Simulation summary

Q: What does HSE06 on a learned potential's paths give for Te<sub>i</sub> diffusion in Cd7 Mg1 Te8 in F-43m, no. 216 (path: the easiest)?
A: The diffusion energy barrier is 0.27 eV.

Q: What does r2SCAN+rVV10 give for Pt2 S1 Te3 in C2/m, no. 12?
A: The exfoliation energy is 18.1 meV Å⁻², the energy of exfoliation is 77 meV atom⁻¹ and the E<sub>exf</sub> (lower-energy stacking) is 20.1 meV Å⁻².

Q: What does PBE0 give for the aluminum–potassium complex (Al<sub>Si</sub>–K<sub>i</sub>) in α-quartz SiO<sub>2</sub>?
A: The (+/0) defect level above the top of the valence band is 0.94 eV.

Q: What does r2SCAN give for a substitutional beryllium impurity at the indium site in bixbyite In<sub>2</sub>O<sub>3</sub>?
A: The (0/-) defect level above the top of the valence band is 0.51 eV.

Task: estimate the HSE06 result for the (310) facet of skutterudite IrP<sub>3</sub> in Im-3, no. 204 (outermost layer a half layer of Ir, subsurface P, from the bulk band edges).
Answer: EA 3.5 eV

Task: estimate the r2SCAN+rVV10 result for the (10-11) facet of Au1 K5 P2 in P6<sub>3</sub>/mmc, no. 194 (outermost layer K, subsurface K, K and KP, from the bulk band edges).
Answer: EA 1.1 eV

Q: What does r2SCAN give for the (001) facet of Al4 Ba1 O7 in C2/c, no. 15 (outermost layer O, subsurface O and Al<sub>2</sub>O)?
A: The E<sub>surf</sub> is 1.3 J/m^2.

Task: estimate the r2SCAN result for the (11-20) facet of Au1 F6 K1 in R-3m, no. 166 (outermost layer 2 F, subsurface KAuF<sub>2</sub>).
Answer: E<sub>surf</sub> 0.1 J/m^2

Q: What does r2SCAN give for an isolated Al impurity in B2 FeCo (remark: it replaces Fe)?
A: The dissolution enthalpy under solute-saturated conditions is 0.03 eV and the misfit volume ΔV is 0.3 Å³ per solute atom.

Q: What does r2SCAN+rVV10 give for the (101) facet of Ba2 O1 Te1 in P4/nmm, no. 129 (outermost layer Te, subsurface Ba)?
A: The E<sub>surf</sub> is 0.8 J/m^2.

Q: What does HSE06 give for a substitutional strontium impurity at the cesium site in Cs1 F4 Sb1 in Pbam, no. 55 (site multiplicity 4, Wyckoff letter h, frac. coords 0.14 0.76 0.5)?
A: The (+/-) defect level above the top of the valence band is 4.27 eV and the (+/-) defect level below the bottom of the conduction band is 1.57 eV.

Q: What does r2SCAN give for a random mixed crystal of Hf<sub>0.75</sub>Cr<sub>0.25</sub>N in Fm-3m, no. 225?
A: The mixing energy is 57.6 meV atom⁻¹, the mixing enthalpy interaction parameter is 0.615 eV per shared site, the crystallographic density D<sub>x</sub> is 12.07 g cm⁻³ and the relative volume deviation from Vegard's law is 1.9 %.

Q: What does r2SCAN+U give for the (100) facet of Hf1 O4 V1 in I4<sub>1</sub>md, no. 109 (outermost layer O, subsurface O and Hf<sub>2</sub>V<sub>2</sub>O<sub>4</sub>, from the bulk band edges)?
A: The EA is 5.0 eV.

Task: estimate the r2SCAN result for the (001) facet of Ge1 P4 Si1 Zn2 in I-4, no. 82 (outermost layer a half layer of P, subsurface ZnSi, from the bulk band edges).
Answer: EA 4.4 eV

Task: estimate the r2SCAN with HSE06 band edges result for Mg on Li's site in LiSr2(CN2)Br3 in Fd-3m (in the growth that favours it most) (remark: further charges may be stable).
Answer: E<sub>form</sub> (E<sub>F</sub> at midgap) 0.41 eV

Q: What does r2SCAN give for the (101) facet of As1 Dy1 Te1 in Pnma, no. 62 (outermost layer DyTe, subsurface Te) (remark: 4f levels left out)?
A: The mean in-plane tensile surface stress is 0.7 N/m.